Calculated properties

r²SCAN predicts that polar orthorhombic (space group No. 29) Hf₀.₅Zr₀.₅O₂ co-substituted with La (6.25% of cation sites) and Y (6.25% of cation sites) plus compensating O-site vacancies (3.12% of O sites) (zero stress, one Hf₁₄Zr₁₄La₂Y₂O₆₂ special quasirandom structure (SQS)) (remark: not checked against measurements) has a one third of the trace of the optical dielectric tensor of 4.73.
r²SCAN gives monoclinic (P21/c) Hf0.5Zr0.5O2 with La on 6.25% of the cation sites, Gd on 6.25% of the cation sites and compensating vacancies on 3.12% of the O sites (stress-free, one quasi-random Hf14Zr14La2Gd2O62 cell) (remark: not checked against measurements) a one third of the trace of the optical dielectric tensor of 4.63.
DFT-LDA predicts that Hf₀.₅Zr₀.₅O₂:La,H (P21/c monoclinic) with 3.12% cation-site La and 1.56% anion-site H (zero stress, one Zr₁₆Hf₁₅LaO₆₃H special quasirandom structure (SQS)) (remark: not checked against measurements) has a one third of the trace of the optical dielectric tensor of 5.16.
HSE predicts that monoclinic Hf₀.₂₅Zr₀.₇₅O₂, space group P21/c, doped with aluminum (6.25% of cation sites) and containing 1.56% compensating oxygen vacancies (zero stress, one Zr₂₃Hf₇Al₂O₆₃ special quasirandom structure (SQS)) (remark: not checked against measurements) has a one third of the trace of the optical dielectric tensor of 4.35.